DFT results

chlorinated monoclinic-phase HfO2(-111), 2.3 nm⁻² terminal Cl plus 6.9 nm⁻² bridging Cl, recoil ejection of HfCl from the surface, HfCl kicked collectively along the outward normal, 5 Hf–O + 1 Hf–Cl bonds to the surface, Hf depth 2.30 Å below the top atom, cell area 1.31 nm², 0 K
functional: r2SCAN molecular dynamics
remark: not checked against measurements; may be off, as the trajectory didn't conserve energy well; it probably has to squeeze past another atom; the threshold for a recoil of one of its atoms alone could be quite different
threshold recoil energy (at which the Hf leaves as HfClO2): 22.2 eV

gas-phase reaction EtCpRh(CO)2 + CH3SH → Rh(CH3S)(CO)2 + EtCpH, EtCpH: 1-ethylcyclopentadiene
functional: PBE0-D3(BJ)//ωB97X-D3(BJ)
remark: the same calculation in ωB97M-V missed its lab check on activation energies; the saddle lies below the separated products; part of the path wasn't followed, so the barrier may be higher
activation enthalpy at 298 K (from separated reactants, singlet path): 47.3 kJ/mol